When the reaction O-H* + O-HfCl3* → (O)2HfCl2* + HCl (later ligand exchange; following O-H* + HfCl4 → O-HfCl3* + HCl; the grafted Hf is bonded to two O and one OH of the surface) on amorphous Ta₂O₅ surface with an OH density of 4.7 nm⁻² (1.27 nm² surface cell) is calculated with r2SCAN+rVV10 (remark: not checked against measurements; may be largely strain; one patch of a glass that a learned potential made), the ΔE_rxn (separated products) is 1.15 eV, the reaction energy, final state = products on the surface before desorption is 0.84 eV and the energy cost of desorbing the gaseous product from the surface is 0.31 eV.

We ran rev-vdW-DF2 on r2SCAN+rVV10 geometries on the reaction Si-OH + CH3OH → Si-OCH3 + H2O of one molecule with one Si-OH bond in Si₃₆O₇₅H₆ model of amorphous SiO₂ with a 1:6 OH-to-Si ratio (local environment of one typical 1.61 Å bond: 4 O around the attacked Si, 1 H and 1 Si on the leaving O, whose remaining bond makes 123° with that bond) (remark: the same calculation in r2SCAN+rVV10 missed its lab check on reaction energies; the glass is a bond-switching model) and found that its final-state energy relative to the free reactant molecule and pristine glass (by-product in the gas phase, negative if exoergic) is 0.10 eV.

When the reaction Si-Si + HCl → Si-Cl + H-Si of one molecule with one Si-Si bond in amorphous Si:H at 10 at.% H concentration (cell composition H₁₂Si₁₀₈) (avg. over 3 typical bond sites) is calculated with rev-vdW-DF2 on r2SCAN+rVV10 geometries (remark: the same calculation in r2SCAN+rVV10 missed its lab check on reaction energies; a learned potential made the glass; some cells of the glass have a lower form; many such bonds gave no path; at some sites the attacked bond doesn't fully break), the ΔE_rxn (vs. free molecule + empty glass, negative = favourable) is 0.31 eV.

We ran r2SCAN+rVV10//rev-vdW-DF2 on the reaction Ni(EtCp)* → Ni* + (EtCp)* on Ni/Si-terminated NiSi(010) (axes b < a < c) (remark: this method puts whole depositions too far uphill) and found that its energy change of the surface reaction, each species adsorbed on its own is -0.34 eV.

We ran rev-vdW-DF2//r2SCAN+rVV10 on the ligand transfer F* + Ga(NMe2)3 → NMe2* + GaF(NMe2)2, which hands NMe2 to a top Zn atom (originally bonded to 4 F and 1 O) on fluorinated wurtzite ZnO(10-10), with 11.9 F per nm² (1.34 nm² cell) (remark: not checked against measurements; its electronic state is in doubt; the path was followed in a higher electronic state; the surface is metastable, as it has a lower form) and found that its reaction energy from the separated reactants to the adsorbed products, before desorption is -1.28 eV and its desorption energy of the gaseous reaction product is 0.49 eV.

We ran HSE06-D3(BJ)//r2SCAN+rVV10 on the reaction O-InMe2* + MeNH2 → O-InMe(NHMe)* + CH4 (co-reactant's ligand exchange; following O-H* + InMe3 → O-InMe2* + CH4; the grafted In is bonded to one O and one OH of the surface) on (101)-oriented alpha-cristobalite SiO₂ with a silanol number of 4.9 OH/nm2 (all single silanols) (1.63 nm² supercell) (remark: not checked against measurements) and found that its energy of the separated products relative to the separated reactants for the best site identified is -0.59 eV.

We ran r2SCAN on r2SCAN+rVV10 geometries on the reaction Si-N + HBr → Si-Br + H-N of one molecule with one Si-N bond in amorphous SiOCN with 11% H (modelled as Si40O40N18C10H14) (mean over 3 typical bonds) (remark: the same calculation in r2SCAN+rVV10 missed its lab check on reaction energies; the glass is a bond-switching model; many such bonds gave no path; at some sites the attacked bond doesn't fully break) and found that its ΔE_rxn (vs. free molecule + empty glass, negative = favourable) is 1.10 eV.

When the etch step HCl(g) → Cl (on 2 Sr) + H (on 1 OH), with the surface's Sr-O parted (HCl splitting its H-Cl bond, starting over Sr and O) on hydroxylated tetragonal SrTiO₃(001), SrO-terminated, with 3.3 OH bridging two Sr and 3.3 lattice OH per nm² (1.21 nm² surface cell) is calculated with rev-vdW-DF2//r2SCAN+rVV10 (remark: not checked against measurements; the surface is metastable, as it has a lower form), the ΔE_rxn (separated reactants → product) is -1.57 eV and the net energy change ΔE from infinitely separated reactants to the lowest-energy product structure found for the same dissociation (whether or not bonded as in the equation) is -1.92 eV.

When the reaction Ta-N + HCl → Ta-Cl + H-N of one molecule with one Ta-N bond in Ta₃N₅ (amorphous) (breaking one 1.92 Å bond, chosen for its low saddle-point energy, between an attacked Ta with 5 N ligands and a leaving N linking 3 Ta at 104° and 141° to the bond) is calculated with rev-vdW-DF2 on r2SCAN+rVV10 geometries (remark: the same calculation in r2SCAN+rVV10 missed its lab check on reaction energies; a learned potential made the glass; other bonds change too; the search is unsure in glasses with a metal; the molecule falls apart with no barrier; the attacked bond doesn't fully break), the ΔE_rxn (vs. free molecule + empty glass, negative = favourable) is 0.10 eV.

We ran r2SCAN+rVV10//rev-vdW-DF2 on the reaction Al(dmap)(CH3)* → Al(CH3)* + dmap* on Al/Cu-terminated θ-CuAl2(101) (dmap: 1-dimethylamino-2-propoxide) (remark: this method puts whole depositions too far uphill) and found that its energy change of the surface reaction, each species adsorbed on its own is 0.63 eV.

We ran r2SCAN+rVV10 on the reaction SiH3* → SiH2* + H* (decomposition of an adsorbed fragment; the group's H moves to a surface Ge atom that is two bonds from its site, and its Si atom bonds to a surface Ge atom that is two bonds from its site) at the two atoms of one dimer (Ge-SiH3 and Ge-H) on otherwise clean Ge(001)-2×1 at ε∥ = −1.5% (2.48 nm² surface cell) (remark: not checked against measurements; a state with two lone dangling bonds may have a lower, spin-polarized form) and found that its net energy change on reaction, ΔE is 0.06 eV.

We ran optB88-vdW//rev-vdW-DF2 on the reaction Hf(NH3)Cp2* → HfCp2* + NH3* on Hf/N-terminated HfN(100) (remark: this method puts whole depositions too far uphill) and found that its energy change of the surface reaction, each species adsorbed on its own is -0.31 eV.

When dissociation of adsorbed SiH₃Cl into SiH₃* and Cl* on Si-terminated NiSi₂(111) bearing 1.7 PF₃ per nm² (surface cell area 1.15 nm²) is calculated with rev-vdW-DF2 (remark: not checked against measurements; an adsorbed state may be short-lived), the energy change of the surface reaction, each species adsorbed on its own is -1.03 eV.

We ran r2SCAN on r2SCAN+rVV10 geometries on the reaction Ge-Ge + HCl → Ge-Cl + H-Ge of one molecule with one Ge-Ge bond in GeSe (amorphous) (reacting bond 2.58 Å long, chosen for a low transition-state energy, attacked atom Ge bonded to 3 Se and 1 Ge, leaving atom Ge bonded to 1 Se and 2 Ge, angles 93° and 97° to the bond) (remark: the same calculation in r2SCAN+rVV10 missed its lab check on reaction energies; a learned potential made the glass; the attacked bond doesn't fully break) and found that its ΔE_rxn (vs. free molecule + empty glass, negative = favourable) is 0.51 eV.

When the reaction B-N + HCl → B-Cl + H-N of one molecule with one B-N bond in sp²-bonded amorphous BN (for one representative 1.47 Å B–N bond, attacked B coordinated by 3 N, leaving N by 3 B, at 110° and 122° to the breaking bond) is calculated with r2SCAN on r2SCAN+rVV10 geometries (remark: the same calculation in r2SCAN+rVV10 missed its lab check on reaction energies; the glass is a bond-switching model; the molecule splits at another bond first), the ΔE_rxn (vs. free molecule + empty glass, negative = favourable) is 0.22 eV.

When the Al(CH₃)₂F* fragmentation step giving Al(CH₃)F* + CH₃* on an Rh(211) slab is calculated with r2SCAN+rVV10//rev-vdW-DF2 (remark: this method puts whole depositions too far uphill; the slab's lower magnetic state isn't used), the energy change of the surface reaction, each species adsorbed on its own is -0.34 eV.